- O interstitial near the amorphous HfO<sub>2</sub>/monolayer WS<sub>2</sub> interface, 0.1 Å into the monolayer WS2 from interface 1, bonded to 1 S at charge 0, bonded to 1 H + 1 Hf at charge -2: HSE06+D3(BJ) (remark: one site in one model; shallow levels aren't counted; the defect moves or rebonds away from this site) lowest-energy charge state when the Fermi level lies at the monolayer WS<sub>2</sub> valence-band edge 0.00 e, lowest-energy charge state when the Fermi level is at the conduction band edge of the WS<sub>2</sub> monolayer -2 e